{"formula": "hydroxylated bixbyite Y2O3(111), with 3.1 bridging OH per nm²", "case": "surface Y atom (bonded to 5 O, and to Cl of the adsorbate; 1.2 Å below the adsorbate-free surface's top heavy atom) beside reacted MoO2Cl2 (split into ClMoO2 (on O and Y) and Cl (on Y)), coverage 0.52 per nm²", "xc": "r2SCAN+rVV10", "remark": "other products may be lower", "shortest bond length Y-O [Å]": 2.17, "longest bond length Y-O [Å]": 2.34, "bond length Y-Cl (to the adsorbate) [Å]": 2.91}